Calculated properties

clean 2×1 Si(001) with all top-layer sites occupied by arsenic, neutral Sn atom on Si's site, surface cell area 2.36 nm² | rev-vdW-DF2//r²SCAN+rVV10 (remark: r2SCAN+rVV10 missed its lab check) | segregation energy from the ninth atomic layer to the second atomic layer (negative if favourable): -0.51 eV | segregation energy from the ninth atomic layer to the third atomic layer (between the dimer rows) (negative if favourable): -0.38 eV | segregation energy from the ninth atomic layer to the fourth atomic layer (between the dimer rows) (negative if favourable): -0.26 eV | segregation energy from the ninth atomic layer to the fourth atomic layer (under a dimer row) (negative if favourable): 0.19 eV | segregation energy from the ninth atomic layer to the sixth atomic layer (negative if favourable): -0.02 eV
amorphous Ta₅₀C₂₅N₂₅ with one added Bi atom, relaxation started from the biggest holes in the network, averaged over sites | RPBE on r²SCAN geometries (remark: the same calculation in r2SCAN missed its lab check; a learned potential made the glass; other atoms move most in some hops; an estimate, as the glass settled further at some sites; single hops understate the barrier to diffusion) | solution energy at the easiest hop's saddle (against bulk Bi): 6.16 eV
aluminum nitride (AlN), Se_N center, total magnetic moment 0 μB for q = +1 and 1 μB for q = 0 | HISS (remark: from an extrapolated curve; such barriers missed their lab check, and real ones can be far lower) | classical capture barrier from the configuration-coordinate curves (electron capture at charge +1): 0.05 eV | Marcus capture barrier (electron capture at charge +1): 0.06 eV
amorphous InGaZnO_x (In/Ga/Zn molar ratio 5/1/6), O atom (bonded to 2 In and 1 Zn; 3.43 Å from the defect) at an O vacancy (charge +2; the missing O was bonded to 4 Zn; nearest metals Zn at 2.5 Å, Zn at 2.6 Å, Zn at 2.6 Å, Zn at 2.9 Å and Zn at 3.0 Å) | LAK on r²SCAN geometries (remark: such values missed their lab check; a learned potential made the glass) | quadrupole coupling C_Q of ¹⁷O: 4.14 MHz
the reaction H2O* → OH* + H* on Mo(321) precovered with 7.2 Cl per nm², 1.11 nm² cell | r²SCAN+rVV10//rev-vdW-DF2 (remark: the same calculation in rev-vdW-DF2 missed its lab check on clean surfaces' barriers; any barrier to entering the layer is left out) | energy of the transition state relative to the gas-phase reactant: -0.53 eV
gaseous IrCp(chd), name: (1,3-cyclohexadiene)(cyclopentadienyl)iridium | G0W0@ωB97X-D3(BJ)//ωB97X-D3(BJ) (remark: not checked against measurements) | binding energy of occupied level 1 (counted from the highest, with levels of like energy grouped): 7.2 eV | binding energy of occupied level 2 (counted from the highest, with levels of like energy grouped): 7.9 eV | binding energy of occupied level 3 (counted from the highest, with levels of like energy grouped): 8.1 eV | binding energy of occupied level 4 (counted from the highest, with levels of like energy grouped): 8.4 eV | binding energy of occupied level 5 (counted from the highest, with levels of like energy grouped): 10.2 eV | binding energy of occupied level 6 (counted from the highest, with levels of like energy grouped): 10.7 eV
clean β-Si₃N₄(10-10) surface, C atom (bonded to 3 H and C) of intact adsorbed EtOH, adsorbed at an areal density of 0.76/nm² | r²SCAN ΔSCF on r²SCAN+rVV10 geometries (remark: its lab check passed, but had no case like this; a bond of the surface opens) | core-level C 1s binding energy (from the vacuum level of the adsorbate-free surface, calibrated to one measured line): 291.30 eV
single Mg atom adsorbed on clean InAs(110) | HSE06+D3(BJ)//r²SCAN+rVV10 (remark: the same calculation in r2SCAN+rVV10 missed its lab check on metal adatoms; the adatom is metastable, as it's lower once it enters or rearranges the surface) | adsorption energy from the free atom (negative if bound): -1.620 eV
baddeleyite-type hafnium oxide, W_Hf–V_O complex, charge -1, spin 3/2, on the O site with 3 Hf at a mean 2.08 Å, about C1 symmetry, nucleus: Hf with 7 O at 2.07 to 2.27 Å, 3.51 Å from the atom with the most spin | HSE06 (remark: hardly checked against measurements for such a metal; the isotropic part lacks core polarization) | isotropic ¹⁷⁷Hf hyperfine coupling a: 3.81 MHz | axial ¹⁷⁷Hf hyperfine coupling b (A∥ = a + 2b): 0.31 MHz
substitutional Sb at a top-layer Ru site of Al/Ru-terminated RuAl(110) | r²SCAN+rVV10 on rescaled rev-vdW-DF2 geometries (remark: the same calculation in rev-vdW-DF2 missed its lab check on pure metals; the slab may have a lower magnetic state) | substitution energy (Sb taken from gaseous SbH3 minus 3/2 H2, Ru returned to solid Ru): -2.37 eV | segregation energy (from the like site 4.2 Å deep, negative if this site is favored): -2.65 eV
carbon (C) in Fd-3m, cubic, Mg_C–S_C complex, charge +1, spin 1/2, about C3v symmetry, nucleus: C with 3 C at 1.47 to 1.59 Å and 1 Mg at 1.82 Å, with the most spin, mean of 3 alike | r²SCAN on HSE06 geometries (remark: in a test radical the isotropic part was over 25% off the all-electron value) | isotropic ¹³C hyperfine coupling a: 40.7 MHz | axial ¹³C hyperfine coupling b (A∥ = a + 2b): 22.3 MHz
encounter complex of the gas-phase protolysis Sb(N(CH₃)₂)3 + CH₃OH → Sb(N(CH₃)₂)2(CH₃O) + HN(CH₃)₂, singlet spin state | ωB97X-D3(BJ) | Sb-N distance (bond that the reaction breaks): 2.05 Å | Sb-N Mayer bond order (bond that the reaction breaks): 0.80 | H-O distance (bond that the reaction breaks): 0.98 Å | H-O Mayer bond order (bond that the reaction breaks): 0.91 | Sb-O distance (bond that the reaction forms): 4.38 Å | Sb-O Mayer bond order (bond that the reaction forms): 0.00
InAlP₂ (P-4m2) containing 1.4×10²¹ Si atoms/cm³ in place of 12.5% of the In atoms, atomically ordered alloy, neutral dopants on a regular lattice, r2SCAN cell of the dopant-free crystal, SOC off | TASK on r²SCAN geometries (remark: the same calculation in HSE06 missed its lab check; the band edge that is followed isn't the host's outermost in this method) | calculated change in the band gap on doping (between the host-like band edges): -0.148 eV
intermediate state of parallel-stacked bilayer GaS midway between the AbbA BccB and AbbA CaaC configurations, biaxial strain of +4%, stacking sequence read from the bottom up, capital letters denote anions | rev-vdW-DF2 (remark: not checked against measurements) | energy relative to AbbA BccB stacking: 17.01 meV per unit cell | interlayer spacing between the facing atomic planes: 3.196 Å
the reaction H2O* + O* → 2 OH* on Si-terminated TaSi2(10-12) precovered with 11.8 O per nm², 1.53 nm² cell | r²SCAN+rVV10//rev-vdW-DF2 (remark: the same calculation in rev-vdW-DF2 missed its lab check on clean surfaces' barriers; the surface itself rearranges; the layer rearranges into a lower form than its reference; the layer has a lower arrangement that the search missed; the barrier may be too low, as DFT didn't follow the whole path) | activation barrier from the separately adsorbed reactants: 0.60 eV | reverse activation barrier from the separately adsorbed products: 2.18 eV
one Br atom on free-standing graphene with a Stone-Wales defect | RPBE-D3(0) on r²SCAN+rVV10 geometries (remark: barely checked against measurements) | binding energy (at its deepest site, against the free atom, positive if bound): 0.93 eV | energy relative to ½ Br2 (at its deepest site): 0.18 eV | energy relative to an adatom on the pristine sheet (at its deepest site): -0.13 eV